Task: estimate the r²SCAN result for Ba2CaRhO6 [Fm-3m].
Answer: bulk/shear modulus ratio 1.91, longitudinal acoustic velocity 5.86 km/s, transverse elastic wave velocity vt 3.26 km/s, mean acoustic wave velocity 3.63 km/s, Debye temperature 443 K and minimal lattice thermal conductivity (k_min) 1.2 W m⁻¹ K⁻¹

Q: What does r2SCAN+U give for MnSc2VO6 [P1]?
A: The single-crystal elastic constant C45 is -1.0 GPa, the single-crystal elastic constant C46 is 4.0 GPa and the single-crystal elastic constant C56 is 11.5 GPa.

Task: estimate the r²SCAN result for Sc2V4Si3C3 [C2/c].
Answer: scandium electric field gradient (Vzz) -0.80 ×10²¹ V/m², EFG asymmetry parameter η at the Sc site 0.44, magnitude of CQ(Sc) 4.26 MHz and highest Sc NQR frequency 0.895 MHz

Task: estimate the r2SCAN+rVV10 result for InSn2I5 [I4/mcm].
Answer: number of electrons in occupied 5s states per In atom 2.0, occupied In 5s band center relative to the valence band maximum -2.63 eV, number of electrons in occupied 5p states per In atom 0.9, number of electrons in occupied 5s states per Sn atom 1.9, occupied Sn 5s band center relative to the valence band maximum -5.50 eV and number of electrons in occupied 5p states per Sn atom 1.7

Q: What does r²SCAN give for LaY2Al6 [P6/mmm]?
A: The reflection dip wavelength λ_dip is 420 nm and the dip reflectivity R_dip is 54 %.

Q: What does r2SCAN shifted to the HSE06 gap give for Na6O(AsO4)Br [F-43m]?
A: The direct absorption onset at α = 10 μm⁻¹ is 6.01 eV, the direct contribution to the absorption coefficient at 589 nm is 0.00 per μm and the photovoltaic efficiency limit of a 0.5 μm film from direct optical transitions is 0.7 %.

Task: estimate the r²SCAN result for Zr2Rh5In [Pbam].
Answer: zirconium electric field gradient (Vzz) -1.05 ×10²¹ V/m², EFG asymmetry parameter η at the Zr site 0.10, magnitude of CQ(Zr) 4.49 MHz, highest Zr NQR frequency 1.34 MHz, indium electric field gradient (Vzz) 3.05 ×10²¹ V/m² and EFG asymmetry parameter η at the In site 0.47

Task: estimate the r²SCAN result for Pt2CuIn [P4/mmm].
Answer: electronic density of states N(EF) with SO coupling 0.27 per eV per atom

Task: estimate the r²SCAN result for CaSnO3 [I4/mcm].
Answer: calcium electric field gradient (Vzz) -4.41 ×10²¹ V/m², EFG asymmetry parameter η at the Ca site 0.00, magnitude of CQ(Ca) 4.35 MHz, highest Ca NQR frequency 0.933 MHz, tin electric field gradient (Vzz) 0.72 ×10²¹ V/m² and EFG asymmetry parameter η at the Sn site 0.00

Task: estimate the r2SCAN shifted to the HSE06 gap result for LiBa2Fe2N3 [C2/c].
Answer: calculated absorption onset energy minus bandgap 0.13 eV, direct absorption onset at α = 10 μm⁻¹ 2.02 eV, direct contribution to the absorption coefficient at 589 nm 16 per μm and photovoltaic efficiency limit of a 0.5 μm film from direct optical transitions 27.3 %

Task: estimate the r2SCAN+U result for CuCm2O4 [I4/mmm].
Answer: formation enthalpy -2.8 eV per atom

Q: What does r²SCAN give for Ag5Al [P-62m]?
A: The ⟨q_Bader⟩(Ag) is -0.20 e and the ⟨q_Bader⟩(Al) is 1.01 e.